{"formula": "Al2AsSb", "sg": "P3m1", "xc": "LDA+SOC", "lowest optical phonon at the zone centre (negative if imaginary) [cm⁻¹]": 51.71}